diffusion of the pair of substitutional Cl and a vacancy on N sites along the (11-21) twin boundary in WC-type TaN | PBEsol (remark: not checked against measurements; not relaxed in its magnetic state) | E_seg relative to the same defect in bulk TaN (negative = bound): -4.02 eV